Computed values

We ran DFT (PBEsol) on CuAu-type copper indium disulfide (-1.5% biaxial strain in the (110) plane) and found that its E(ε) − E(0) is 2.130 meV per atom and its average of the two in-plane principal stresses (tension taken as positive) is -1.113 GPa.
When Cd3HgZn2Te6 (cadmium mercury zinc telluride) (space group No. 8) (+1% biaxial strain in the (100) plane) is calculated with PET-MAD-S 1.6 (machine-learned potential), the E(ε) − E(0) is 0.907 meV per atom and the average of the two in-plane principal stresses (tension taken as positive) is 0.431 GPa.